Calculated properties

According to r²SCAN+SOC, Hf6NiSi2 [P-62m] has a density of electronic states g(E) within roughly 0.4 eV on either side of the Fermi level of 0.789 states/eV per atom. At the rev-vdW-DF2 level, a cadmium atom occupying a gallium lattice site in Au-Ga-Bi compound Au$_9$Ga$_2$Bi [P6/mmm] (sublattice concentration 1/6) shows a density of electronic states g(E) within roughly 0.4 eV on either side of the Fermi level of 0.309 states/eV per atom. According to HISS, a niobium atom occupying a tantalum lattice site (site 1 of 2) in TaWMoP$_3$ (tantalum tungsten molybdenum phosphide) [P-6m2] (sublattice concentration 1/6) has a density of electronic states g(E) within roughly 0.4 eV on either side of the Fermi level of 0.338 states/eV per atom. According to r²SCAN+D3(BJ), V$_2$Pt$_3$Se$_5$Te$_5$ [Cm] has a density of electronic states g(E) within roughly 0.4 eV on either side of the Fermi level of 0.381 states/eV per atom, a spin polarization ratio near the Fermi energy of 44.69 % and a maximum spin magnetic moment on a single atom of 1.497 μ_B. At the r²SCAN level, Cr3Si-type Mo$_3$Pt shows a density of electronic states g(E) within roughly 0.4 eV on either side of the Fermi level of 0.930 states/eV per atom, a shear modulus (VRH average) of 90.72 GPa, a VRH-averaged elastic modulus E of 246.0 GPa, a C$_{11}$ of 519.2 GPa, a C$_{12}$ of 167.7 GPa and a C$_{44}$ of 56.32 GPa. At the r²SCAN level, Sr2ScAg4Ge3 [P-4m2] shows a density of electronic states g(E) within roughly 0.4 eV on either side of the Fermi level of 0.434 states/eV per atom. At the HSEsol level, the Ba-Ag compound Ba$_2$Ag [P31m] shows a density of electronic states g(E) within roughly 0.4 eV on either side of the Fermi level of 0.934 states/eV per atom. According to r²SCAN, In$_5$Te$_2$SeS$_2$ [C2/m] has a density of electronic states g(E) within roughly 0.4 eV on either side of the Fermi level of 0.383 states/eV per atom. According to LDA, Ta substituting for Zr (site 1 of 2) in Zr2Pt2Se7Te [P3m1] (1 in 6) has a density of electronic states g(E) within roughly 0.4 eV on either side of the Fermi level of 0.288 states/eV per atom. According to PBEsol, a neutral nickel interstitial in trigonal BaSi$_2$ (54-atom supercell) has a density of electronic states g(E) within roughly 0.4 eV on either side of the Fermi level of 0.361 states/eV per atom. At the r²SCAN level, a vanadium atom occupying a hafnium lattice site (site 1 of 3) in Hf$_3$Ti$_2$Se$_9$Te [P3m1] (sublattice concentration 1/9) shows a density of electronic states g(E) within roughly 0.4 eV on either side of the Fermi level of 0.241 states/eV per atom, a spin polarization ratio near the Fermi energy of 26.78 %, a total magnetization of the cell of 1.364 μ_B and a maximum spin magnetic moment on a single atom of 1.600 μ_B. According to r²SCAN, Ge2SiC [R3m] has a density of electronic states g(E) within roughly 0.4 eV on either side of the Fermi level of 0.101 states/eV per atom. According to HSE06, Br substituting for Fe (4-fold site) in Fe3O4 [Fd-3m] (1 in 12) has a density of electronic states g(E) within roughly 0.4 eV on either side of the Fermi level of 0.061 states/eV per atom, a spin polarization ratio near the Fermi energy of -99.98 %, a total magnetization of the cell of 29 μ_B and a maximum spin magnetic moment on a single atom of 4.037 μ_B. According to r²SCAN, a neutral yttrium-site vacancy in Y-Zn-In compound YZnIn$_6$ [P4/mmm] (32-atom supercell) has a density of electronic states g(E) within roughly 0.4 eV on either side of the Fermi level of 0.449 states/eV per atom. At the r²SCAN level, an aluminum atom occupying a tin lattice site (site 1 of 3) in Fe-Sn compound Fe$_5$Sn$_7$ [I4mm] (sublattice concentration 1/21) shows a density of electronic states g(E) within roughly 0.4 eV on either side of the Fermi level of 0.516 states/eV per atom, a spin polarization ratio near the Fermi energy of -17.32 %, a total magnetization of the cell of 35.92 μ_B and a maximum spin magnetic moment on a single atom of 2.677 μ_B. According to SCAN+rVV10, a neutral oxygen interstitial in Ru-Cu-Al compound Ru$_3$CuAl$_4$ [P4/mmm] (32-atom supercell) has a density of electronic states g(E) within roughly 0.4 eV on either side of the Fermi level of 0.392 states/eV per atom. At the r²SCAN level, Ta2V6Pd [Immm] shows a density of electronic states g(E) within roughly 0.4 eV on either side of the Fermi level of 0.985 states/eV per atom and a mixing enthalpy with respect to I4/mmm Ta$_8$Pd and I4/mmm V$_8$Pd of 16.66 meV atom⁻¹. At the r²SCAN level, a lithium atom occupying a molybdenum lattice site in Mo-Al compound MoAl$_5$ [R-3c] (sublattice concentration 1/8) shows a density of electronic states g(E) within roughly 0.4 eV on either side of the Fermi level of 0.278 states/eV per atom. According to PBEsol, a gallium atom occupying a tin lattice site in Hf-Zr-Sn compound HfZrSn [P4/nmm] (sublattice concentration 1/8) has a density of electronic states g(E) within roughly 0.4 eV on either side of the Fermi level of 0.788 states/eV per atom. According to PBEsol, a magnesium atom occupying an iron lattice site in L12 FePt$_3$ [Pm-3m] (sublattice concentration 1/8) (remark: not the ground state) has a density of electronic states g(E) within roughly 0.4 eV on either side of the Fermi level of 1.003 states/eV per atom, a spin polarization ratio near the Fermi energy of -32.99 %, a total magnetization of the cell of 29.75 μ_B and a maximum spin magnetic moment on a single atom of 3.200 μ_B. At the LAK level, a selenium atom occupying a tellurium lattice site in A15 Nb$_3$Te (25% Se substitution) shows a density of electronic states g(E) within roughly 0.4 eV on either side of the Fermi level of 0.524 states/eV per atom. At the r²SCAN level, the Pd-In-Ga compound Pd$_4$InGa$_5$ [Cm] shows a density of electronic states g(E) within roughly 0.4 eV on either side of the Fermi level of 0.255 states/eV per atom and a mixing enthalpy with respect to P-3m1 Pd$_2$In$_3$ and P-3m1 Pd$_2$Ga$_3$ of 10.81 meV atom⁻¹. At the r²SCAN level, a neutral cobalt-site vacancy (site 1 of 13) in Co-Pd compound Co$_{13}$Pd [Cm] (42-atom supercell) shows a density of electronic states g(E) within roughly 0.4 eV on either side of the Fermi level of 0.842 states/eV per atom, a spin polarization ratio near the Fermi energy of -69.06 %, a total magnetization of the cell of 70 μ_B and a maximum spin magnetic moment on a single atom of 1.984 μ_B. At the r²SCAN level, the neutral carbon self-interstitial in TiNbGaC (titanium niobium gallium carbide) [P-6m2] (32-atom supercell) shows a density of electronic states g(E) within roughly 0.4 eV on either side of the Fermi level of 0.314 states/eV per atom.